{"formula": "(101) α-cristobalite SiO2 bearing 4.9 NH2 groups per nm²", "case": "etch step (*O)SiF3 + HF(g) → *OH + SiF4(g) (HF breaking the last Si-O back bond; once the site has reacted with 2 HF), simulation cell of 1.63 nm²", "xc": "HSE06-D3(BJ)//r2SCAN+rVV10", "remark": "the surface is metastable, as it has a lower form", "bottom of the slab's unoccupied states relative to vacuum at the end of the step, with any evolved gas removed [eV]": -0.73}
{"formula": "HfO2", "sg": "Pca2_1, no. 29", "case": "H_i–Ti_Hf, charge +2, spin 1/2, about C1 symmetry, nucleus: Hf with 7 O at 2.03 to 2.23 Å, 3.17 Å from the atom with the most spin", "xc": "HSE06", "remark": "hardly checked against measurements for such a metal; the electron may be partly the host's own; the isotropic part lacks core polarization", "Hf-177 isotropic HFCC [MHz]": -6.50, "¹⁷⁷Hf anisotropic hyperfine parameter b (A∥ = a + 2b) [MHz]": -0.18}
{"formula": "isolated Cr adatom on Al(110)", "xc": "r2SCAN+rVV10", "remark": "this method missed its lab check on barriers; the adatom is metastable, as it's lower once it enters or rearranges the surface", "Ea for hopping along the fast-diffusion direction [eV]": 0.498, "Ea for hopping along the second-fastest diffusion direction [eV]": 1.225, "adatom–substrate atom exchange barrier [eV]": 0.306}
{"formula": "dangling bond on a Si atom back-bonded to three Si atoms, with F added, near the interface between HfSiO4 and Si(001)", "case": "0.7 Å below the upper HfSiO4/Si(001) interface (interface 1), in the Si", "xc": "HSE06", "remark": "one site in one model; the site was built around H, so may be tight; a lower structure may be missing; not checked against measurements", "binding energy of F relative to a free F atom (positive if bound), charge state 0 before and after binding [eV]": 5.47, "binding energy relative to an isolated F atom with the Fermi level at the Si valence band maximum (positive = bound) [eV]": 5.36, "Eb vs. free F atom (EF at Si midgap, positive if bound) [eV]": 5.47, "energy gained on binding a free fluorine atom when the Fermi level lies at the conduction band minimum of silicon [eV]": 5.27}
{"formula": "monoclinic O2Zr", "sg": "P2_1/c, no. 14", "case": "Sr_Zr–Nb_Zr, charge -1, atom: O with 1 Nb at 1.84 Å, 1 Zr at 2.18 Å and 1 Sr at 2.35 Å, 1.8 Å from the defect", "xc": "PBEsol ΔSCF on r2SCAN geometries", "remark": "such values missed their lab check", "O 1s XPS chemical shift vs. the equivalent site in the defect-free crystal [eV]": -0.08, "O 1s core-level shift with respect to the site-averaged pristine bulk value [eV]": -0.30}
{"formula": "beta-Si3N4", "sg": "P63/m", "case": "Tc on Si's site, net spin 3 μB at charge -4 and 2 μB at charge -5", "xc": "HISS", "remark": "one charge is never the lowest (negative U); an unsure charge correction", "ΔQ in the one-dimensional configuration coordinate diagram (-4/-5) [amu^½ Å]": 1.09, "maximum atomic displacement between charge states -4 and -5 [Å]": 0.07}
{"formula": "bare Rh(111)", "case": "Ti atom (bonded to 4 O, and to Rh of the surface) of intact adsorbed Ti(OMe)4, coverage 1.01 per nm²", "xc": "r2SCAN ΔSCF on r2SCAN+rVV10 geometries", "remark": "its lab check passed, but had no case like this; its calibration, in a metal, may not carry over; less sure for a transition metal in a compound", "Ti 2p3/2 BE (vs. EF, one-point calibration to experiment) [eV]": 455.42}
{"formula": "4H-CSi", "sg": "P6_3mc, no. 186", "case": "point defect S_C, 4H polytype, charge +1, spin 1/2, on the hexagonal site of C, about Cs symmetry, nucleus: C with 4 Si at 1.88 to 1.90 Å, 4.46 Å from the atom with the most spin, mean of 3 alike", "xc": "PBEsol on HSE06 geometries", "isotropic ¹³C hyperfine coupling constant [MHz]": 22.8, "anisotropic ¹³C HFC A_aniso (A∥ = A_iso + 2A_aniso) [MHz]": 0.77, "atomic spin population (Voronoi partitioning) [electrons]": 0.011}
{"formula": "gas-phase ligand transfer Co(acac)2 + SiCl4 -> Co(acac)Cl + SiCl3OC(CH3)(CHC(CH3)(O))", "case": "acac: acetylacetonate", "xc": "ωB97X-D3(BJ)", "Co-Cl bond length in the first product (bond formed by the reaction) [Å]": 2.14, "Mayer bond order of the new Co-Cl bond in the first product": 1.01, "Co Hirshfeld charge (first product) [e]": 0.42, "d(Si–O) of the new bond in the second product [Å]": 1.72, "Mayer bond order of the second product's new silicon–oxygen bond": 1.65, "Hirshfeld partial charge q(Si) in the second product [e]": 0.38}
{"formula": "a-InGaO (In:Ga = 1:2)", "case": "In atom (with a share of the trapped electrons; neighbours O at 2.13, 2.15, 2.16 and 2.18 Å; nearest metal Ga at 2.55 Å; 2.09 Å from the defect) at an O vacancy (charge 0; the missing O was bonded to 2 In and 1 Ga; nearest metals Ga at 1.4 Å, In at 2.1 Å, In at 2.5 Å, Ga at 2.9 Å and Ga at 3.3 Å)", "xc": "r2SCAN ΔSCF", "remark": "not checked against measurements; a learned potential made the glass", "core-electron binding energy shift ΔCEBE of In 3d from the In mean in the defect-free film [eV]": -0.78}
{"formula": "GaN", "case": "Zn_Ga–Mg_Ga, most stable geometry for each charge state", "xc": "HSE06", "remark": "not checked against measurements", "defect relaxation volume for q = 0 [Å³]": 5.0, "slope of the defect formation energy versus biaxial strain in the (001) plane (tensile positive) for charge state 0 [meV/%]": -103, "minimum ∂E_form/∂ε over orientations, uniaxial tension along [100] with lateral relaxation, charge state 0 [meV/%]": -48, "strain derivative of the defect formation energy for uniaxial stress along [100] (tensile strain positive), charge state 0, maximum over defect orientations [meV/%]": -8}
{"formula": "a-GaZnO (Ga:Zn = 5:1)", "case": "Ga atom (bonded to 4 O; 3.51 Å from the defect) at an O vacancy with one H 2.2 Å away (charge -1; as H on metal; the missing O was bonded to 2 Ga and 1 Zn; the metals nearest to the vacant site are Ga at 1.4 Å, Ga at 1.6 Å, Zn at 2.4 Å, Ga at 2.7 Å and Zn at 3.1 Å)", "xc": "HSE06 on r2SCAN geometries", "remark": "such values missed their lab check; a learned potential made the glass; metals trap two of the electrons", "⁷¹Ga NMR quadrupolar coupling parameter C_Q [MHz]": 18.8}